Computed values

(2×1)-reconstructed silicon (100) surface with one chlorine atom bonded to each dimer atom, one impact of a neutral 5 eV Cl atom, incident along the normal, aimed at a point 0.1 Å from the highest Si atom, on a line that passes 0.75 Å from Cl 1.9 Å above the top and 0.10 Å from Si at the top, slab at 0 K, depths below the host's highest atom, negative above it / r2SCAN molecular dynamics (remark: one trajectory, not a mean) / instantaneous depth of the bombarding particle 1.3 fs into the trajectory -5.57 Å / instantaneous depth of the bombarding particle 13.1 fs into the trajectory -4.94 Å / instantaneous depth of the bombarding particle 24.9 fs into the trajectory -4.31 Å / instantaneous depth of the bombarding particle 37.4 fs into the trajectory -3.69 Å / instantaneous depth of the bombarding particle 44.2 fs into the trajectory -3.44 Å / instantaneous depth of the bombarding particle 60 fs into the trajectory -3.17 Å
MoBr3 in P6_3/mcm / rev-vdW-DF2 (remark: has imaginary modes; open d shells are described poorly without a U) / shortest Br-Mo interatomic distance 2.590 Å / closest Mo–Mo separation 3.038 Å